Crystal & Case & Theory & Remark & Initial-state O 1s binding-energy shift (relative to its element's mean in the defect-free film) [eV] & Initial-state O 1s binding-energy shift (relative to the same atom without the defect) [eV] \\
\hline
amorphous InGaZnO4 & O atom (bonded to 2 In, 1 Ga and 1 Zn; 3.77 Å from the defect) at an O vacancy (charge +2; the missing O was bonded to 2 In, 1 Ga and 1 Zn; nearest metals In at 2.3 Å, Zn at 2.4 Å, In at 2.5 Å, Ga at 2.8 Å and Zn at 3.3 Å) & r²SCAN & not checked against measurements; a learned potential made the glass; without the cell's charged background, about 0.2 eV higher per unit of positive charge; with the core hole its sign may differ & 0.81 & 0.19 \\